DFT results

Task: estimate the transition-state theory on rev-vdW-DF2//r2SCAN+rVV10 result for the reaction O-H* + PH3 → O-PH2* + H2 on amorphous Si2N2O (1.7 NH2/nm², 3.4 OH/nm², 3.4 NH/nm²) (1.18 nm² supercell, gas pressure 10 Pa) (remark: this method missed its lab check on sticking probabilities; its edge-sharing tetrahedra may be unusually reactive; one patch of a glass that a learned potential made; the slab has a lower form; with estimated vibrations).
Answer: log10 of the first-order rate constant for reaction of the adsorbed species, in s⁻¹, at 250 °C -13.0

Task: estimate the r2SCAN on r2SCAN+rVV10 geometries result for one H2 molecule in a-C:H with 36 at.% H (modeled as C96H54) (at the bottleneck of one cell, 26-membered C ring, centered 1.43 Å from the nearest atom of the unperturbed glass, shortest contact H–H 1.68 Å) (remark: the same calculation in r2SCAN+rVV10 missed its lab check on average over such films; the glass is a bond-switching model).
Answer: Ea for permeation (highest transition state on the easiest route through the glass vs. the free gas) 0.87 eV and overall diffusion barrier along the optimal minimum-energy path (MEP) through the glass, referenced to the lowest-energy site 0.90 eV

Task: estimate the GGA-PBEsol result for the band of the bend of OH bonded to two Sn (the higher in wavenumber of 2 such; 6 modes per cell) on hydroxylated rutile SnO2(110), with 4.7 terminal OH and 4.7 bridging OH per nm² (lateral cell size 1.3 nm²) (remark: not checked against measurements; rough, from few k-points).
Answer: in-plane infrared intensity Ix + Iy per cell 510 km/mol

Q: What does r2SCAN+rVV10 give for the reaction AsH3(g) → AsH2* + H* (dissociative adsorption) at the two atoms of one dimer (bare Si and bare Si) on clean Si(001)-2×1, with one As atom just under the site (2.36 nm² cell)?
A: The R(As-Si) in the transition-state geometry, new bond is 2.40 Å, the R(H-Si) in the transition-state geometry, new bond is 2.07 Å, the TS bond length of the As–H bond that is cleaved is 1.66 Å and the lower bound on the TS imaginary frequency is 858 cm^-1.

Task: estimate the r2SCAN+rVV10 result for the reaction N-H* + N-GaMe2* → (N)2GaMe* + CH4 (later ligand exchange; following N-H* + GaMe3 → N-GaMe2* + CH4; the grafted Ga is bonded to one N and one NH2 of the surface) on GaN(10-10) with full NH2 coverage of the surface Ga sites and full H coverage of the surface N sites (one per site) (0.99 nm² slab cell) (remark: not checked against measurements).
Answer: reaction energy to separated products at the most favorable site found 0.59 eV

Task: estimate the HSE06 on r2SCAN geometries result for an In atom (bonded to 5 O at 2.07 to 2.25 Å) in amorphous mixed oxide of indium, gallium and zinc in the atomic proportions 2:1:1 (non-defective cell, melt-quench realization 4) (remark: such values missed their lab check, which had only other elements; a learned potential made the glass).
Answer: ¹¹⁵In NMR quadrupolar coupling parameter C_Q -136 MHz

Q: What does r2SCAN+rVV10 give for regular network Al-O bond near the interface of a-In3GaZn2O8 with an a-Al2O3 overlayer (0.0 Å into the amorphous Al2O3 from interface 1, total charge 0, reaction: among the atoms of Al-O + HF, a step that breaks Zn-O, Zn-O, O-H, O-Al and Al-O and forms Ga-O, Zn-O, Zn-O, Zn-O, O-H and Al-O) (remark: one path at one site in one model; may include a change elsewhere in the stack; not checked against measurements)?
A: The energy change from the isolated neutral site and gaseous HF to the initial state is -0.50 eV and the energy of the reaction-path end point relative to the neutral site and HF at infinite separation is -0.69 eV.

Task: estimate the ωB97M-V//ωB97X-D3(BJ) result for the gas-phase dissociation RuCp(SiH3)(CO)2⁻ → Ru(SiH3)(CO)2 + Cp⁻ (remark: not checked against measurements).
Answer: 0 K dissociation energy 3.05 eV

Task: estimate the r2SCAN+rVV10//rev-vdW-DF2 result for (CH3)3CN ligand transfer from adsorbed Mo((CH3)3CN)(N(CH3)2) to the Mo(111) surface leaving adsorbed Mo(N(CH3)2) (remark: this method puts whole depositions too far uphill).
Answer: reaction energy at infinite separation of the adsorbed species 0.49 eV

Q: What does r2SCAN+rVV10//rev-vdW-DF2 give for CH3C(CH3)CH3 adsorbed on Mo/N-terminated β-Mo2N(001) (remark: the same calculation in rev-vdW-DF2 missed its lab check)?
A: The reaction energy of formation from gaseous CH4 and gaseous H2 is 1.87 eV.

Q: What does r2SCAN+rVV10 give for bis(cyclopentadienyl)ruthenium adsorbed on a full inhibitor layer of trimethoxy(propyl)silane (bound by Si(nPr)(OMe)3 → SiC6H15O3* + ½ H2; 1.9 per nm²), less one molecule per cell, on bare Ru(0001) surface (lateral cell area: 1.57 nm²) (remark: not checked against measurements; it binds more strongly between the inhibitors)?
A: The molecular E_ads, negative for exothermic adsorption is -1.04 eV.

Task: estimate the HSE06 on r2SCAN+rVV10 geometries result for monoclinic Hf0.25Zr0.75O2 (P21/c) alloyed with Ce at 3.12% of the metal sites (σ = 0, single SQS configuration, Zr24Hf7CeO64) (remark: not checked against measurements).
Answer: ΔE vs. Pca2_1 -57.4 meV per formula unit